| Crystal | Space group | Functional | Result |
|---|---|---|---|
| SmOs4B4 | P42/n | DFT-r2SCAN | Re(ε) at 633 nm 15; dielectric loss factor ε″ at 633 nm wavelength 18 |
| F6Fr2InRb | Fm-3m | DFT-r2SCAN | Rb 4p electron count per atom (filled states) 6.0; occupied Rb 4p band centre relative to the VBM -6.66 eV; In 5s electron count per atom (filled states) 0.4; occupied In 5s band centre relative to the VBM -3.31 eV; In 5p electron count per atom (filled states) 0.6; occupied In 5p band centre relative to the VBM -2.07 eV |